First-principles data

compound & system & method & remark & result \\
\hline
Si(ads) on Rh(111) with an existing CO coverage of 7.9 nm⁻² & slab cell with a surface area of 1.01 nm² & rev-vdW-DF2 & - & d(Si_ads–Rh_surf), shortest 2.29 angstrom \\
SiCl2CH3 adsorbed on Si-terminated MnP-type RhSi(011) (axes b < a < c) & - & rev-vdW-DF2 & some starts fell apart, so it may be short-lived & d(Si_ads–Rh_surf), shortest 2.29 angstrom; d(Cl_ads–Si_surf), shortest 2.31 angstrom; adsorbate C–H bond length 1.10 angstrom; adsorbate C–Si bond length 1.87 angstrom; d_max(Si-Cl) within the adsorbate 2.40 angstrom \\